Calculated properties

According to r²SCAN+rVV10, CsCoBr3 (P6_3/mmc) (remark: the magnetic order is undecided) has a magnetic moment of 0.60 μB per atom.
According to r2SCAN, K2NaMnH6 (P-3m1) (remark: the magnetic order is undecided) has a magnetic moment of 0.00 μB per atom.
According to r2SCAN, Au2TaF3 (P2_1/m) has a magnetic moment of 0.00 μB per atom.
According to r2SCAN, TbMoFe11 (Imm2) (remark: 4f moments left out) has a magnetic moment of 2.00 μB per atom.
At the r2SCAN level, Cu3InO6 (C2/m) (remark: the magnetic order is undecided) shows a magnetic moment of 0.13 μB per atom.
At the r²SCAN+rVV10 level, CsEu2F7 (Cmmm) (remark: the magnetic order is undecided) shows a magnetic moment of 0.00 μB per atom.
According to r2SCAN, TiMnSn4 (P6_222) has a magnetic moment of 0.50 μB per atom.
At the r²SCAN+rVV10 level, Zn2InPTe2 (Imm2) shows a magnetic moment of 0.00 μB per atom.
According to r²SCAN+rVV10, In5BiSe (P3) has a magnetic moment of 0.00 μB per atom.
At the r²SCAN+U+rVV10 level, Cr2SnO5 (P2_1/c) shows a magnetic moment of 0.00 μB per atom.
According to r2SCAN, ScRuN (P3) has a magnetic moment of 0.00 μB per atom.
According to r²SCAN+rVV10, HfTiSe3 (P2_1/m) has a magnetic moment of 0.00 μB per atom.
At the r²SCAN+rVV10 level, Fe3TaSe5 (C2) (remark: the magnetic order is undecided) shows a magnetic moment of 0.42 μB per atom.
According to r²SCAN+rVV10, AuCAs (P-1) has a magnetic moment of 0.00 μB per atom.
At the r²SCAN+rVV10 level, CuSc2Te2F4 (P2_1/c) shows a magnetic moment of 0.00 μB per atom.
At the r2SCAN level, YMo4N5 (Pbcm) shows a magnetic moment of 0.00 μB per atom.
At the r2SCAN level, AlSi6 (R-3m) shows a magnetic moment of 0.00 μB per atom.
At the r²SCAN+rVV10 level, TaAs (I41md) shows a magnetic moment of 0.00 μB per atom.
At the r²SCAN+rVV10 level, Cu2MgSnS4 (Pmn21) shows a magnetic moment of 0.00 μB per atom.
At the r2SCAN level, indium (In) (R-3m) shows a magnetic moment of 0.00 μB per atom.
At the r2SCAN level, Pd3B2 (Pnnm) shows a magnetic moment of 0.00 μB per atom.
At the r²SCAN+rVV10 level, LaCCl (C2/m) shows a magnetic moment of 0.00 μB per atom.
At the r²SCAN+U level, AgCuNi2Fe2O4(BO3)2 (Pbam) shows a magnetic moment of 0.33 μB per atom.
At the r2SCAN level, copper(II) metaphosphate (CuP2O6) (C2/c) (remark: the magnetic order is undecided) shows a magnetic moment of 0.00 μB per atom.
At the r2SCAN level, CoZn2In (P2_1) shows a magnetic moment of 0.39 μB per atom.
According to r2SCAN, AgCuAl2S4 (Pc) has a magnetic moment of 0.00 μB per atom.
At the r²SCAN+rVV10 level, Be(PF6)F (R-3) shows a magnetic moment of 0.00 μB per atom.
At the r2SCAN level, Li2Mn3Al3B16 (P6/mmm) shows a magnetic moment of 0.00 μB per atom.
According to r²SCAN+U+rVV10, NiNbF8 (P2_12_12) (remark: the magnetic order is undecided) has a magnetic moment of 0.10 μB per atom.
At the r2SCAN level, SrCuO (P-6m2) shows a magnetic moment of 0.00 μB per atom.
According to r²SCAN+U, Li2MnVO4F (Pnma) has a magnetic moment of 0.00 μB per atom.
At the r²SCAN+rVV10 level, GaNbMoO7 (Cc) shows a magnetic moment of 0.00 μB per atom.